Computed values

monoclinic hafnium oxide, Mo interstitial defect
functional: DFT-r2SCAN
molybdenum Bader net charge at a total defect charge of -1: 0.51 e
molybdenum Bader net charge at a total defect charge of -2: 0.28 e